Calculations on thermal ALD of HfN on Hf/N-terminated HfN(100) from Hf(N(CH3)2)3Cp, then (CH3)2NNH2 (doses: 10 Pa for 2 s then 100 Pa for 10 s, with 5 s purges) with a mean-field microkinetic model on optB88-vdW//rev-vdW-DF2 (worse than guessing on published processes) (remark: this model missed its lab check; the model lacks some of a nitride's states, so a lack of growth may be false; growth from the precursor alone may be false; the model has no sink for the precursor's carbon, so any that stays limits growth; saturation is unsure, as dense layers rebuild the surface; no growth of HfN, with solid C favoured; that may be false, as this functional puts deposition too far uphill) yield a net number of Hf atoms deposited per unit area per cycle at 300 °C of 0.13 atoms/nm² and a net number of N atoms deposited per unit area per cycle at 300 °C of 0.17 atoms/nm².